DFT results

Task: estimate the r2SCAN meta-GGA result for an O atom (bonded to 2 In and 2 Zn; to 2 In and 1 Zn without the defect; 3.69 Å from the defect) at interstitial H (charge +1; as a hydroxyl; nearest metals In at 2.6 Å, In at 2.6 Å, In at 2.7 Å, Ga at 2.8 Å and Ga at 2.8 Å) in InGaZnO4 (amorphous, low density, 5.53 g/cm³) (remark: such values missed their lab check; a learned potential made the glass; includes a lasting rearrangement of the glass).
Answer: ¹⁷O quadrupole coupling constant (C_Q) -3.59 MHz and asymmetry parameter η of the electric field gradient tensor 0.57